Simulation summary

| Compound | Symmetry | Case | Functional | Remark | Result |
|---|---|---|---|---|---|
| NiAl (nickel monoaluminide) | #221 | ledge along [001] on the (110)-oriented surface, single-height unreconstructed steps separated by 10.1 Å terraces on (320), edge termination ranked second in stability by PBEsol at the centre of the chemical potential window, lowest coordination number 8 on Ni, 0.5 Al atoms missing per period with respect to bulk and terraces | LDA on rescaled PBEsol geometries | the same calculation in r2SCAN+rVV10 missed its lab check | step formation energy per period (chemical potentials midway between the pure elements' limits) 989 meV; step formation energy per length (chemical potentials midway between the pure elements' limits) 348.6 meV/Å; step formation energy per period (Ni-rich, at pure Ni's chemical potential) 634 meV; step formation energy per period (Al-rich, at pure Al's chemical potential) 1344 meV |
| beta-Si3N4 | P63/m | interstitial O, charge -1, spin 1/2, about Cs symmetry | PBEsol on HSE06 geometries | this charge is never the stable one | net spin on all the N atoms 0.33 electrons; net spin on all the O atoms 0.67 electrons; net spin on all the Si atoms 0.00 electrons |
| the aqueous cleavage of the Si-O bond of Si(OH)3-OAl(OH)3⁻ (a cluster model of a silicate of Al) by HF with H3O⁺ | - | 3 further explicit waters, etchant at 1 mol/L, its parts already together, associative path | PBE0-D3(BJ)/SMD//B3LYP-D4 | this method missed its lab check; the change with temperature is unreliable; the metal has fewer neighbors than in many solids, so may react far more easily than its film; the metal may hold too few waters; forms with a further bridge, which can be much lower, were left out | log10 of the Eyring rate per bond in s⁻¹ (80 °C, 1 mol/L of preassociated etchant) 3.6 |
| hydroxylated m-HfO2(-111) slab with 2.3 singly coordinated and 2.3 bridge-bonded OH groups per nm² of surface | - | O atom (in C9H21HfO3; bonded to C and Hf) of the adsorbed product of the step O-H* + Hf(OiPr)4 → O-Hf(OiPr)3* + iPrOH, adsorbate coverage of 0.76 per nm² | r²SCAN ΔSCF on r²SCAN+rVV10 geometries | its lab check passed, but had no case like this; the product may have lower forms | core-level O 1s binding energy (from the vacuum level of the adsorbate-free surface, calibrated to one measured line) 536.37 eV; core-level O 1s binding-energy shift (relative to the substrate's own line) 1.17 eV; initial-state part of the O 1s shift (relative to the substrate's own line) 0.41 eV; final-state (screening) part of the O 1s shift (relative to the substrate's own line) 0.76 eV |
| Ge–Ge bond cleavage by water in the Ge cluster model Ge(GeH3)3-GeH3 in the aqueous phase | - | direct mechanism in pure water, no adduct, 3 extra explicit H2O | r²SCAN-D4/SMD//B3LYP-D4 | this method missed its lab check; the change with temperature is unreliable; rough, as its top isn't a saddle; ωB97M-V's barriers for Ge and SiGe are far above those from measured etch rates | log10 of the Eyring rate per bond in s⁻¹ (80 °C, in pure water) -15.4; log10 of the Eyring rate per bond in s⁻¹ (160 °C, in pure water) -11.5 |
| cluster of 2 Ru atoms on Si(111) with each top Si atom bonded to one CH3 | - | lowest-energy structure found, unreacted with the surface | rev-vdW-DF2 | the same calculation in r2SCAN+rVV10 missed its lab check; may include a change of the surface itself; a much lower form may have been missed; rests on an intact structure that is metastable against reacting with the surface | energy per atom relative to the bulk metal 5.00 eV; binding energy per atom against free atoms (positive if bound) 2.16 eV |
| single water molecule incorporated molecularly or as two hydroxyl groups in melt-quenched amorphous InGaZnO4 (270 K/ps) | - | at a site beside a void where it rests at charge 0 as two hydroxyls, with O bonded to Ga at 1.88 Å, In at 2.14 Å, and O bonded to Ga at 1.90 Å, In at 2.24 Å, Fermi level at the conduction band minimum, against water vapour | DD-PBE0 | a learned potential made the glass; not checked against measurements, and a related check on crystals missed; without dispersion; one site in one model; includes a lasting rearrangement of the glass | formation energy (charge 0) -1.24 eV |
| amorphous In-Ga-Zn oxide (In:Ga:Zn = 1:2:1) | - | Ga atom (bonded to 4 O; 3.63 Å from the defect) at interstitial H (charge -1; as H on metal; nearest metals Zn at 1.5 Å, Ga at 2.1 Å, In at 3.3 Å, Zn at 3.4 Å and Ga at 3.5 Å) | r2SCAN meta-GGA | not checked against measurements; a learned potential made the glass; usually not the lowest form at this charge; includes a lasting rearrangement of the glass; without the cell's charged background, about 0.2 eV higher per unit of positive charge; with the core hole its sign may differ | initial-state Ga 1s binding-energy shift (relative to its element's mean in the defect-free film) 0.53 eV; initial-state Ga 1s binding-energy shift (relative to the same atom without the defect) 0.21 eV |